First-principles data

- K3Sb(0001) [P6_3/mmc]/LiI(100) [Fm-3m] stack: r2SCAN+rVV10 interfacial work of separation 0.162 J m-2, shortest interatomic distance across the interface 3.51 Å, potential step due to the interface dipole -0.0149 eV
- BaPd(010) [Cmcm]/Nb3Sn(110) [Pm-3n] stack: r2SCAN+rVV10 interfacial work of separation 1.80 J m-2, shortest interatomic distance across the interface 2.69 Å, ΔΦ (BaPd relative to Nb3Sn) -1.61 eV
- Cr(110) deposited on S-terminated Ti2SC(0001): r2SCAN+rVV10 interfacial work of separation 3.04 J m-2, interfacial work of adhesion (bounded above by 2γ of the metal) 3.04 J m-2, equilibrium contact angle 91.8 deg, film–substrate separation 1.95 Å
- monoclinic TaNb6W3(31-1) surface [P2_1/m]: r²SCAN electron work function 4.7 eV
- 1L-CdI2/1L-MoO3: r2SCAN+rVV10 (remark: unreliable, as it has next to no gap) binding energy per unit area 7.51 meV Å⁻², interfacial distance 3.21 Å, interface dipole barrier -0.388 eV
- La dissolved in Cu: r²SCAN stacking fault energy at zero solute concentration 51.1 mJ/m², solute-induced volume change ΔV per solute atom 22.4 Å3
- PrHS [P63/mmc]: r²SCAN E_form -1.8 eV per atom
- orthorhombic PaCoNi2Be2 [Cmmm]: r²SCAN E_form -0.3 eV per atom
- I4/mmm In(101) on P-3m1 HfS2(0001): r2SCAN+rVV10 (remark: this method failed a lab check: work of separation) interfacial work of separation 0.472 J m-2
- SrTiO3(110) [Pm-3m]/Ba2TiO4(10-1) [P2_1/c] heterointerface: r2SCAN+rVV10 with HSE06 band edges valence band step from Ba2TiO4 to SrTiO3 0.317 eV, conduction band step from Ba2TiO4 to SrTiO3 -2.11 eV
- CuCl(110) [F-43m]/Gd2O3(110) [Ia-3] heterointerface: r2SCAN+rVV10 with HSE06 band edges (remark: 4f levels left out) valence band step from Gd2O3 to CuCl 2.65 eV, conduction band step from Gd2O3 to CuCl -0.383 eV
- YH2(111) [Fm-3m]/ZnS(111)A [F-43m] stack, coincidence cell 2: r2SCAN+rVV10 shortest interatomic distance across the interface 2.49 Å, potential step due to the interface dipole -2.17 eV